Simulation summary

HfO₂ on InAs(001) with In termination, As atom (bonded to 1 Si at 2.42 Å and 3 In at 2.67 to 2.74 Å; bonded to the added Si; 1.9 Å into the InAs from the interface) at an In dangling bond (backed by two As and one O) with Si in place of the In (charge +1; spin moment 1 μB; 0.1 Å into the InAs from the interface) in a stack / r2SCAN ΔSCF on HSE06 geometries (remark: atoms' shifts narrowly missed their lab check; one small model of the interface; the mean of any spin-split line) / As 3d core-level shift relative to the same atom in the defect-free structure 0.20 eV
Ni2Al3 in P-3m1, V migration by the vacancy mechanism, on Al's site, paired with a vacancy of Al / r2SCAN (remark: not checked against measurements) / solute–vacancy binding enthalpy at 0 K (positive when the pair is bound) 0.08 eV
initially bare 4H-SiC(11-20), after adsorbing 3.7 S per nm², removal of one surface atom as Si(g), 1.07 nm² cell / RPBE//r2SCAN+rVV10 (remark: not checked against measurements; an upper bound) / removal energy of the most easily removed site found, with surface species providing any ligands 7.46 eV
Si diffusion along the Σ19 (116)[1-10] symmetric tilt grain boundary in bcc W / PBEsol (remark: the same calculation in r2SCAN missed its lab check; may depend on the cell's width) / minimum activation energy over directions, referenced to bulk diffusion -3.38 eV / difference between grain-boundary and bulk activation energies plus segregation energy (lowest-barrier direction) -5.45 eV
Ge-Ge bond cleavage by F⁻ in the germanium cluster model Ge(GeH₃)(OH)₂-GeH₃ in water, plus 4 explicit H2O, etchant conc. 1 M, proceeding associatively / ωB97M-V/SMD//B3LYP-D4 (remark: this method missed its lab check; ωB97M-V's barriers for Ge and SiGe are far above those from measured etch rates) / gas-phase ΔEel part of the activation Gibbs energy at 25 °C -47.1 kJ mol⁻¹ / continuum solvation contribution to ΔG‡ at 25 °C 107.4 kJ mol⁻¹ / zero-point energy contribution to the Gibbs free energy of activation at 25 °C -5.8 kJ mol⁻¹ / thermal contribution to the activation enthalpy (excluding zero-point energy) at 25 °C -1.8 kJ mol⁻¹ / ΔG‡ − ΔH‡ at 25 °C (entropic term, −TΔS‡) 57.6 kJ mol⁻¹
ZrI₄ on Al-terminated ZrAl₃(110) with the ZrAl₃-type (D0₂₃) structure / rev-vdW-DF2 / shortest Zr_ads–Zr_surf distance 3.07 Å / closest Zr(ads)–Al(surf) contact 3.17 Å / closest I(ads)–Al(surf) contact 2.76 Å / maximum Zr-I bond length within the adsorbate 2.95 Å
AlN(10-10), with one NH2 on each top Al and one H on each top N, band of the antisymmetric Al-N stretch of NH bonded to three Al (one mode per cell) at the reacting site after the step N-H* + HfCl4 → N-HfCl3* + HCl, 0.9 nm² cell / PBEsol (remark: not checked against measurements; the product may have lower forms; less sure, as it couples to atoms that were held) / infrared band strength per cell for out-of-plane polarisation 0.4 km/mol
the reaction CO2* → CO* + O* on Ir(211) precovered with 7.3 CO per nm², 1.09 nm² cell / harmonic transition-state theory on optB88-vdW//rev-vdW-DF2 (remark: the same calculation in rev-vdW-DF2 missed its lab check on clean surfaces' barriers; the layer rearranges into a lower form than its reference; the layer has a lower arrangement that the search missed; the barrier may be too high, as the path starts above the reactants' lowest state; counts from the reactant's rearranged layer) / log10 k_fwd (s⁻¹) at 200 °C 5.0 / log10 k_fwd (s⁻¹) at 300 °C 6.5 / log10 k_fwd (s⁻¹) at 400 °C 7.6
a-GaZnO (Ga:Zn = 5:1), O atom (bonded to 3 Ga; 3.66 Å from the defect) at interstitial H (charge +1; as a hydroxyl; nearest metals Ga at 2.3 Å, Ga at 2.4 Å, Ga at 2.5 Å, Ga at 2.6 Å and Ga at 3.4 Å) / HSE06 on r2SCAN geometries (remark: such values missed their lab check; a learned potential made the glass; includes a lasting rearrangement of the glass) / C_Q (e²qQ/h) of ¹⁷O 6.41 MHz
clean (111) surface of rhodium, N atom (in NH; bonded to H, and to 3 Rh of the surface) of the adsorbed product of the step NH2* → NH* + H* (earlier: NH2 is adsorbed alone), surface coverage 1.01 nm⁻² / r2SCAN ΔSCF on r2SCAN+rVV10 geometries (remark: the product may have lower forms) / EB(N 1s) (EF = 0, calibrated to one experimental line) 397.58 eV
TiAl₃ in No. 139, vacancy-assisted Mo migration, initial configuration Mo on Al site plus V(Al), ground-state pair has Mo shifted to the Ti site / optB86b-vdW on r2SCAN geometries (remark: not checked against measurements; a lower, disordered structure isn't counted; the host rearranges differently round the pair and the lone vacancy) / solute–vacancy binding enthalpy at 0 K (positive when the pair is bound) 0.78 eV
amorphous In-Ga-Zn-O (In:Ga:Zn = 1:4:1), Ga atom (bonded to 4 O at 1.81 to 1.92 Å) (the higher in coupling of 2 such), sample 7, generated by quenching, no defect introduced / r2SCAN with semicore states (remark: such values missed their lab check; a learned potential made the glass) / ⁷¹Ga quadrupole coupling C_Q (eQV_zz/h) 16.7 MHz
RuAl in No. 221, random distribution of Mg on the Ru sublattice, defect-to-lattice-site ratio 6.1:100, corresponding to 12% of the ruthenium positions / PBEsol / mass density 7.26 g/cm^3 / (V − V_perfect)/V_perfect at equal number of lattice sites (uncertainty ≥ 0.5 pp) 2.9 %
ZrSiO₄ in No. 141, N-F pair (N_O–F_O), in the q = 0 charge state / r2SCAN (remark: such values missed their lab check) / initial-state O 1s core-level binding energy shift relative to the pristine crystal for an atom 2.4 Å from the defect center 0.08 eV / initial-state O 1s core-level binding energy shift relative to the pristine crystal for an atom 2.5 Å from the defect center 0.08 eV / O 1s binding-energy shift from the defect-free crystal in the initial-state approximation (average of 2 atoms 2.6 Å from the defect center) -0.03 eV / initial-state O 1s core-level binding energy shift relative to the pristine crystal for an atom 3.1 Å from the defect center 0.04 eV / initial-state O 1s core-level binding energy shift relative to the pristine crystal for an atom 3.3 Å from the defect center -0.02 eV / O 1s binding-energy shift from the defect-free crystal in the initial-state approximation (average of 2 atoms 3.8 Å from the defect center) 0.09 eV
excess carbon atom in a-Al₆₀Ti₄₀, in one cell, at the highest saddle of the easiest endless path, with nearby atoms Ti 1.97, Ti 1.97, Ti 2.00, Al 2.07 Å away, without zero-point energy / RPBE on rescaled r2SCAN geometries (remark: not checked against measurements; for H in metallic glasses such barriers are mostly above the measured ones; a learned potential made the glass) / permeation activation energy per atom relative to diamond 0.86 eV / diffusion activation energy ED 1.99 eV
hydroxyl-covered anatase TiO₂(001) with a terminal OH density of 4.7 × 10¹⁴ cm⁻², Ti atom (in C8H20N2Ti; bonded to 2 N, and to 2 O of the surface) of the adsorbed product of the step O-H* + O-Ti(NEt2)3* → (O)2Ti(NEt2)2* + HNEt2 (earlier: Ti(NEt2)4 binds at O-H and loses NEt2 as HNEt2), surface coverage 0.78 nm⁻² / r2SCAN ΔSCF on r2SCAN+rVV10 geometries (remark: not checked against measurements; the real surface's full reconstruction is left out; the product may have lower forms; less sure for a transition metal in a compound) / core-level Ti 2p3/2 binding-energy shift (relative to Ti bonded to 4 N in gaseous Ti(NEt2)4) 1.50 eV / initial-state part of the Ti 2p3/2 shift (relative to Ti bonded to 4 N in gaseous Ti(NEt2)4) 2.20 eV / final-state (screening) part of the Ti 2p3/2 shift (relative to Ti bonded to 4 N in gaseous Ti(NEt2)4) -0.70 eV